Calculated properties

We ran r²SCAN ΔSCF on r²SCAN+rVV10 geometries on a surface Hf atom (bonded to 6 O, and to Cl of the adsorbate; 1.2 Å below the adsorbate-free surface's top heavy atom) beside reacted SiCl4 (split into Cl3Si (on Hf and O) and Cl (on Hf)) on bare monoclinic HfO2(001) (coverage 0.95 per nm²) (remark: its lab check passed, but had no case like this; the surface is metastable, as it has a lower form; includes a rearrangement of the slab; its calibration, in a metal, may not carry over; other products may be lower; less sure for a transition metal in a compound) and found that its Hf 4f7/2 binding energy (referenced to the vacuum level of the adsorbate-free surface, calibrated to one measured line) is 22.53 eV.